{"formula": "RbKGdTaO5", "sg": "P4/nmm", "xc": "r2SCAN", "magnetic moment per atom [μB per atom]": 0.8}